crystal, symmetry, theory, result
AgLi2PSe4, I-42m, EV93, harmonic mean of the directional hole effective masses 1.073 m₀
TeSO6, R-3, LDA, harmonic mean of the directional hole effective masses 2.199 m₀; G_VRH 149.6 GPa; VRH-averaged elastic modulus E 337.5 GPa; second-order elastic constant C11 305.1 GPa; second-order elastic constant C12 -7.56 GPa
BaBr2CdO2Pb, Cm, r²SCAN, harmonic mean of the directional hole effective masses 2.105 m₀
GeHfN4Sn2, Cm, r²SCAN+D3(BJ), harmonic mean of the directional hole effective masses 0.511 m₀